compound; symmetry; case; theory; remark; result
Aurivillius-phase strontium bismuth tantalate; Cmc21; Cr interstitial defect (Cr_i); r2SCAN with HSE06 band edges; "a lower state may be missing; less sure for a partly filled d or f shell; an unsure finite-size correction; the host's gap is unsure"; "transition level (6+/5+) above E_v 1.12 eV; transition level (6+/5+) below E_c 2.65 eV"
wurtzite gallium nitride; -; complex of As substituting for N and P substituting for N (As_N–P_N), global-minimum configuration found for each charge state; DD-r2SCAN; not checked against measurements; "donor level (1+/0) above E_v 1.34 eV; ∂(ε(+1/0) − E_VBM)/∂P 7 meV/GPa; pressure coefficient of the energy separation from the (+1/0) level up to the CBM 31 meV/GPa"
alpha-arsenic tritelluride; -; Si interstitial defect (Si_i); HSE06 hybrid DFT; "a lower state may be missing; the guest may have taken a host atom's site; spin-orbit coupling matters here, and is left out; a charge may not be stable; this method missed its lab check"; "transition level (4+/2+) above E_v 0.01 eV; transition level (4+/2+) below E_c 0.72 eV"
isolated Ir atom dissolved in a-SiOₓ of composition x = 1.5; -; mean of per-cell minimum-energy sites; r2SCAN meta-GGA; "not checked against measurements; the glass is a bond-switching model; inside a band"; "triple donor level (3+/2+) above E_v -1.04 eV; double donor level (2+/1+) above E_v -0.74 eV"
alpha-quartz silica; P3221; complex of Ge substituting for Si and an O vacancy (Ge_Si–V_O), M_tot = 1 μ_B at q = +1, M_tot = 0 μ_B at q = 0, metastable state at q = +1; HISS; "one charge is never the lowest (negative U); this method missed its lab check"; "donor level (1+/0) above E_v 1.66 eV; donor level (1+/0) below E_c 7.31 eV"
cubic gallium arsenide; -; Ir interstitial defect (Ir_i), global-minimum configuration found for each charge state; r2SCAN meta-GGA; the spin is unsure; "donor level (1+/0) above E_v 0.32 eV; ∂(ε(+1/0) − E_VBM)/∂P -10 meV/GPa; pressure coefficient of the energy separation from the (+1/0) level up to the CBM 120 meV/GPa"
monoclinic HfO2; P21/c; In on Hf's site next to Mg on Hf's site, in its lowest form at each charge; HSE06 hybrid DFT; "the pair may not be bound; its two charges lie on unlike sites or axes; not checked against measurements"; "transition level (1-/3-) above E_v 1.76 eV; ∂(ε(-1/-3) − E_VBM)/∂P 12 meV/GPa; pressure coefficient of the energy separation from the (-1/-3) level up to the CBM -12 meV/GPa"
rutile SnO2; P42/mnm; P on O's site, net spin 0 μB at charge +7 and 1 μB at charge +6, in a metastable form at charge +6; HISS; "it has rearranged away from the named sites; one charge is never the lowest (negative U); an unsure charge correction; this method missed its lab check"; "transition level (7+/6+) above E_v 2.23 eV; transition level (7+/6+) below E_c 1.82 eV"